First-principles data

According to optB86b-vdW, indium telluride chloride (space group Pnnm, orthorhombic) has a formation energy of -0.74 eV per atom.
According to r²SCAN, half-Heusler lithium zinc arsenide (space group F$\bar{4}$3m, cubic) has a formation energy of -0.53 eV per atom.
According to r²SCAN, Li5Al4Sn (space group P4/mmm) has a formation energy of -0.12 eV per atom.
According to r²SCAN, Ag$_3$NaO$_2$ (space group Ibam, orthorhombic) has a formation energy of -0.57 eV per atom.
According to r²SCAN+rVV10, Ba$_2$IPt$_2$ (space group P6$_3$/mmc, hexagonal) has a formation energy of -1.25 eV per atom.
At the r²SCAN+rVV10 level, Cl$_6$Pb$_2$Sn (space group Pnma, orthorhombic) shows a formation energy of -1.38 eV per atom.
According to GGA-PBEsol, NiBi2Se (space group R-3m) has a formation energy of -0.16 eV per atom.
At the r²SCAN+rVV10 level, B$_2$InLi$_2$ (space group R$\bar{3}$m, rhombohedral) shows a formation energy of -0.18 eV per atom.
At the r²SCAN level, Au$_4$In$_6$K (space group P$\bar{6}$m2, hexagonal) shows a formation energy of -0.34 eV per atom.
According to r²SCAN, Hg$_9$O (space group R$\bar{3}$m, rhombohedral) has a formation energy of -0.03 eV per atom.
According to r²SCAN, InMgSb (space group F$\bar{4}$3m, cubic) has a formation energy of -0.15 eV per atom.
At the r²SCAN level, CuH$_2$Rh (space group P$\bar{6}$m2, hexagonal) shows a formation energy of 0.07 eV per atom.
At the r²SCAN+rVV10 level, CaNiSi (space group Pnma, orthorhombic) shows a formation energy of -0.52 eV per atom.
At the r²SCAN+rVV10 level, Bi$_2$ClLaO$_4$ (space group P4/mmm, tetragonal) shows a formation energy of -2.24 eV per atom.
At the r²SCAN level, IPTe$_2$Zn$_4$ (space group I$\bar{4}$, tetragonal) shows a formation energy of -0.50 eV per atom.
At the r²SCAN level, Cu$_3$InPd$_2$Zn$_4$ (space group P4/mmm, tetragonal) shows a formation energy of -0.27 eV per atom.